{"formula": "reaction Ir(cyclo[C(CHCH3)CHCHCHCH])(cod)* → Ir(cod)* + cyclo[C(CHCH3)CHCHCHCH]* on Al/Ir-terminated IrAl(110)", "case": "cod: 1,5-cyclooctadiene", "xc": "harmonic transition-state theory on optB88-vdW//rev-vdW-DF2", "remark": "the same calculation in rev-vdW-DF2 missed its lab check on barriers", "decadic logarithm of the forward rate coefficient in s⁻¹ at 200 °C": 12.9, "decadic logarithm of the forward rate coefficient in s⁻¹ at 300 °C": 13.0, "decadic logarithm of the forward rate coefficient in s⁻¹ at 400 °C": 13.1, "log10 k_b (s⁻¹ per site, unit coverages) at 300 °C": 3.1}
{"formula": "the reaction Ti(N(CH3)2)2Cl* → Ti(N(CH3)2)Cl* + N(CH3)2* on Al-terminated γ-TiAl(110)", "xc": "harmonic transition-state theory on rev-vdW-DF2", "remark": "this method missed its lab check on barriers", "decadic logarithm of the forward rate coefficient in s⁻¹ at 200 °C": 3.8, "decadic logarithm of the forward rate coefficient in s⁻¹ at 300 °C": 5.3, "decadic logarithm of the forward rate coefficient in s⁻¹ at 400 °C": 6.4, "log10 k_b (s⁻¹ per site, unit coverages) at 300 °C": 6.6}
{"formula": "dissociation of adsorbed CH2C into adsorbed CHC and H on Ru(0001)", "xc": "harmonic transition-state theory on RPBE//rev-vdW-DF2", "decadic logarithm of the forward rate coefficient in s⁻¹ at 200 °C": 4.9, "decadic logarithm of the forward rate coefficient in s⁻¹ at 300 °C": 6.4, "decadic logarithm of the forward rate coefficient in s⁻¹ at 400 °C": 7.4, "log10 k_b (s⁻¹ per site, unit coverages) at 300 °C": 5.6}
{"formula": "the reaction MoBr4* + BH2* → MoBr3* + BH2Br* on Mo(110)", "xc": "harmonic transition-state theory on RPBE//rev-vdW-DF2", "remark": "only an estimate, as no saddle converged; a reactant or product has no intact minimum; further bonds break past the saddle", "log10(k_f/s⁻¹) at 200 °C, per site at unit coverages": 4.6, "log10(k_f/s⁻¹) at 300 °C, per site at unit coverages": 5.9, "log10(k_f/s⁻¹) at 400 °C, per site at unit coverages": 6.7}
{"formula": "dissociation of adsorbed CH3C(O)CC(CH2)O into adsorbed CH3C(O)CC(CH)O and H on Ir(211)", "xc": "harmonic transition-state theory on RPBE//rev-vdW-DF2", "decadic logarithm of the forward rate coefficient in s⁻¹ at 200 °C": 5.5, "decadic logarithm of the forward rate coefficient in s⁻¹ at 300 °C": 6.8, "decadic logarithm of the forward rate coefficient in s⁻¹ at 400 °C": 7.7, "log10 k_b (s⁻¹ per site, unit coverages) at 300 °C": 4.9}
{"formula": "the reaction HCOOH* + Cl* → HCOO* + HCl* on W(110)", "xc": "harmonic transition-state theory on r²SCAN+rVV10//rev-vdW-DF2", "remark": "the same calculation in rev-vdW-DF2 missed its lab check on barriers; a lower path, on which other bonds change too, may exist", "log10(k_f/s⁻¹) at 200 °C, per site at unit coverages": -2.5, "log10(k_f/s⁻¹) at 300 °C, per site at unit coverages": 0.4, "log10(k_f/s⁻¹) at 400 °C, per site at unit coverages": 2.4, "log10 k_b (s⁻¹ per site, unit coverages) at 300 °C": 10.2}
{"formula": "bond-breaking step that turns adsorbed CH3NH into adsorbed CH2NH plus hydrogen adatom on Al/Co-terminated CoAl(110)", "xc": "harmonic transition-state theory on optB88-vdW//rev-vdW-DF2", "remark": "the same calculation in rev-vdW-DF2 missed its lab check on barriers", "decadic logarithm of the forward rate coefficient in s⁻¹ at 200 °C": 8.0, "decadic logarithm of the forward rate coefficient in s⁻¹ at 300 °C": 8.8, "decadic logarithm of the forward rate coefficient in s⁻¹ at 400 °C": 9.4, "log10 k_b (s⁻¹ per site, unit coverages) at 300 °C": 3.9}
{"formula": "*CH3OH → *CH2OH + *H on CO*-precovered Rh(111), 6.0 CO* nm⁻²", "case": "slab area 1.01 × 10⁻¹⁴ cm² per cell", "xc": "harmonic transition-state theory on RPBE//rev-vdW-DF2", "decadic logarithm of the forward rate coefficient in s⁻¹ at 200 °C": 4.7, "decadic logarithm of the forward rate coefficient in s⁻¹ at 300 °C": 6.1, "decadic logarithm of the forward rate coefficient in s⁻¹ at 400 °C": 7.0, "log10 k_b (s⁻¹ per site, unit coverages) at 300 °C": 7.7}